Computed values

compound, space group, case, method, remark, result
europium tin zinc telluride Eu3SnZnTe5, "R3m, #160", -, vdW-DF2, -, mean density of states in a window of roughly ±0.2 eV centred on E_F 1.347 states/eV per atom; degree of spin polarisation around E_F 88.60 %; max. atomic spin moment m_s 6.597 Bohr magnetons
D023 Pd3In, -, -1% biaxial strain in the (001) plane, DFT (LDA), "doubtful: the average over energy may be far from the value at the Fermi level itself, and can even change the other way", mean density of states in a window of roughly ±0.2 eV centred on E_F 0.437 states/eV per atom
intermetallic Ir4ZnGa3, "P4/mmm, #123", -, DFT-HSE06, -, mean density of states in a window of roughly ±0.2 eV centred on E_F 0.107 states/eV per atom
intermetallic NiAgPd2In2, "P3m1, #156", -, DFT-r2SCAN, -, mean density of states in a window of roughly ±0.2 eV centred on E_F 0.420 states/eV per atom